Calculated properties

MnAsS$_4$ (C2/m, no. 12) by r²SCAN+rVV10 -> elastic constant (C44) 67.9 GPa, elastic constant (C55) 14.9 GPa, elastic constant (C66) 8.4 GPa, elastic constant (C15) -0.7 GPa, elastic constant (C25) -0.7 GPa, elastic constant (C35) -23.6 GPa
Pd$_7$InGe$_2$ (I4/mmm, no. 139) by DFT (r2SCAN) -> plasma frequency 4.75 eV, rms Fermi velocity 6.72 ×10⁵ m/s, resistivity times mean free path 15.8 ×10⁻¹⁶ Ω m², lowest plasma frequency 4.49 eV, highest plasma frequency 5.24 eV, resistivity times mean free path along best axis 12.6 ×10⁻¹⁶ Ω m²